Calculated properties

| crystal | space group | system | functional | remark | result | experiment |
|---|---|---|---|---|---|---|
| Cd3 In1 Sb1 Te3 | R3m, rhombohedral | - | r2SCAN+rVV10 | - | shear modulus 15 GPa; Young's modulus 40 GPa | - |
| Rh1 Ta1 Te2 | Pmna, orthorhombic | - | rev-vdW-DF2 | - | volume 24 Å³ per atom | - |
| Ru2 Si1 V1 | Fm-3m, cubic | - | r²SCAN | - | root-mean-square Fermi velocity 2.18 10⁵ m/s; plasma frequency along a 2.18 eV; plasma frequency along b 2.18 eV; plasma frequency along c 2.18 eV | - |
| Bi2 F7 In3 O4 | P2/c, monoclinic | - | HSE06 | - | computed band gap 3.7 eV | - |
| Ni2 Pt3 | R-3m, rhombohedral | - | r²SCAN | - | volume 14 Å³ per atom | - |
| Cu6 Ge1 S9 Si2 | P1, triclinic | - | r²SCAN | - | formation energy -0.5 eV per atom | - |
| ZnCl2 (zinc chloride) | P42/mnm, tetragonal | - | r2SCAN+rVV10 | - | magnetic moment 0.0 μB per atom | - |
| AcSc14Te15 | P63/mcm | - | r2SCAN+rVV10 | - | formation energy -1.3 eV per atom | - |
| Ge1 In2 Li4 Mg1 S6 Te2 | P2, monoclinic | - | r2SCAN+rVV10 | - | shear modulus 17 GPa; Young's modulus 46 GPa | - |
| AlAs | P42/mnm | neutral Al vacancy | r²SCAN | - | change of the net moment by a vacancy 3 μB | - |
| Cd32O31F | Pm-3m | no spin | r2SCAN+rVV10 | - | formation energy -1.3 eV per atom | - |
| Cu1 In2 P1 Se2 | I-4m2, tetragonal | - | r2SCAN+rVV10 | - | volume 25 Å³ per atom | - |
| Ni2 Rh1 Sb3 Y3 | P3m1, trigonal | - | r²SCAN | - | magnetic moment 0.0 μB per atom | - |
| Cu2 Mo1 O4 | P4/nbm, tetragonal | - | r2SCAN+U | - | density 5.09 g/cm³; energy above competing phases 114 meV/atom | - |
| quartz-type germanium dioxide | - | - | HSE06 | - | computed band gap 5.5 eV | band gap 6.6 eV (hexagonal, quartz type) |
| Ca4 Hf3 N10 Ta2 | C2/m, monoclinic | - | r²SCAN | - | formation energy -1.6 eV per atom | - |
| Ag5 O12 Ta4(111) surface | F-43m, cubic | - | r²SCAN | - | surface energy 0.7 J/m² | - |
| Ag4 Gd1 Ir3 O32 S8(001) surface | C2/m, monoclinic | - | r²SCAN | may be polar | surface energy 0.6 J/m² | - |
| As1 La2 O2 | P-3m1, trigonal | - | r²SCAN | - | volume 21 Å³ per atom | - |
| WO2F2 (tungsten difluoride dioxide) | Cmcm, orthorhombic | - | r2SCAN+rVV10 | - | volume 12 Å³ per atom | - |
| Co1 Ga1 Th1 | P4/nmm, tetragonal | - | r²SCAN | - | magnetic moment 0.0 μB per atom | - |
| Al4 F24 In1 K2 Na3 Rb6 | R3m, rhombohedral | - | r²SCAN | - | bulk modulus 48 GPa | - |
| Al1 Ru1 Sc2 | Fm-3m, cubic | - | r²SCAN | - | density 5.11 g/cm³; energy above competing phases 64 meV/atom; cohesive energy 5.04 eV/atom; states at Fermi level 0.54 per eV per atom | - |
| Ni23 Y6 | R3m, rhombohedral | - | r²SCAN | - | formation energy -0.3 eV per atom | - |